crystal & system & method & remark & shortest bond length Si-O [Å] & longest bond length Si-O [Å] & bond length Si-O (to the surface) [Å] & height above the adsorbate-free surface's top heavy atom [Å] \\
\hline
dried a-SiO$_2$ slab with a free OH coverage of 1.4 nm⁻² and strained Si exposed at the surface & Si atom (in C6H15O3Si; bonded to 3 O, and to O of the surface) of reacted Si(OEt)4 (split into C6H15O3Si (on O) and C2H5O (on Si)), adsorbate coverage of 0.69 per nm² & r2SCAN+rVV10 & one small patch, and a learned potential made the glass; the surface is metastable, as it has a lower form; other products may be lower & 1.62 & 1.63 & 1.64 & 0.9 \\